## Ca3CdO4 [Pm-3m, cubic]
DFT (PBEsol) results
effective mass of electrons: 0.24 m0

## Au2SnS2Se [Cmc2_1, orthorhombic]
DFT (PBEsol) results
remark: doubtful
effective mass of electrons: 0.35 m0

## ZnIn4Sb4S [R3m, rhombohedral]
HSE12s results
effective mass of electrons: 0.04 m0

## Ca2CdZnTe2Se2 [Pmm2]
mTASK results
effective mass of electrons: 0.28 m0

## K4Ba4As3P [P-43m, cubic]
PBEsol+D3(BJ) results
effective mass of electrons: 0.23 m0

## BaZn2P2 [P-3m1, trigonal], constrained to the SrZn2P2 lattice
PBEsol+SOC results
remark: doubtful
effective mass of electrons: 0.32 m0

## Hf4PtS6Se4 [P3m1, trigonal]
BEEF-vdW results
effective mass of electrons: 0.61 m0

## Ca5OSe4 [I-4m2, tetragonal]
DFT (PBEsol) results
effective mass of electrons: 0.35 m0

## Ca2CrSbO6 [C2/m, monoclinic]
HISS results
remark: doubtful
effective mass of electrons: 0.79 m0

## Ca2MgS3 [Immm]
v2-sregTM results
remark: doubtful
effective mass of electrons: 0.43 m0

## CuBiO4 [I-4]
mTASK results
effective mass of electrons: 0.77 m0

## Ba2HgAsSb [P2_1/m, monoclinic]
hybrid DFT (HSE06) results
remark: doubtful
effective mass of electrons: 0.46 m0

## Si2Te3S [C2]
GLLB-SC results
effective mass of electrons: 0.76 m0

## MgHgS2 [I-42d, tetragonal]
DFT (PBEsol) results
effective mass of electrons: 0.17 m0

## Cd3Zn2S4Te [R3m, rhombohedral]
EV93 results
effective mass of electrons: 0.19 m0

## Ga3AlP2Sb2 [Cmm2]
DFT (r2SCAN) results
remark: doubtful
effective mass of electrons: 0.17 m0

## Mg2LaZnP3 [P6_3/mmc, hexagonal]
DFT (r2SCAN) results
effective mass of electrons: 0.46 m0

## Al2CO (aluminum monoxycarbide) [P-4m2, tetragonal]
hybrid DFT (HSE06) results
effective mass of electrons: 0.28 m0

## AgAlP2Se5S [P1, triclinic]
BEEF-vdW results
effective mass of electrons: 0.25 m0

## RbAu3S2 [P-3m1, trigonal]
DFT (r2SCAN) results
remark: doubtful: two programs disagree under PBEsol
effective mass of electrons: 0.37 m0

## Ag3Al2GaSe6 [C2]
DFT-LDA results
remark: doubtful: the gap is so narrow that the bands may be inverted
effective mass of electrons: 0.06 m0

## ZnIn2Se4 (zinc indium selenide) [R3m, rhombohedral]
r2SCAN+D4 results
effective mass of electrons: 0.09 m0

## HfSn4S6Se4 [P3m1]
rev-vdW-DF2 results
remark: doubtful: the gap is so narrow that the bands may be inverted
effective mass of electrons: 0.42 m0

## Sr3TaVO8 [R3m]
TM results
remark: doubtful
effective mass of electrons: 5.27 m0

## GaAl3P3Sb [Pmm2, orthorhombic]
DFT (PBEsol) results
remark: doubtful
effective mass of electrons: 0.30 m0

## Ba3GeO5 [P-43m, cubic]
DFT (PBEsol) results
effective mass of electrons: 0.40 m0

## AsSCl [P6_3mc, hexagonal]
r2SCAN+D3(BJ) results
effective mass of electrons: 0.51 m0

## In4Al2AsP5 [P3m1, trigonal]
DFT (PBEsol) results
effective mass of electrons: 0.08 m0

## RbLiBr2 [Immm]
vdW-DF2 results
effective mass of electrons: 0.37 m0

## Al3As2Sb [I-4m2, tetragonal]
DFT (r2SCAN) results
remark: doubtful
effective mass of electrons: 0.34 m0

## Zr2TiSe3H3I3 [Cm, monoclinic]
r2SCAN+rVV10 results
effective mass of electrons: 1.01 m0

## Al2SeSH2 [P1, triclinic]
HSE06+D3(BJ) results
remark: doubtful: the cell isn't fully relaxed
effective mass of electrons: 0.70 m0